With PET-OMAD-S+D3(BJ) (machine-learned potential), we obtain for MgHgCdS3 [P3m1] a lowest optical phonon frequency at Γ (imaginary shown as negative) of 25.03 cm⁻¹.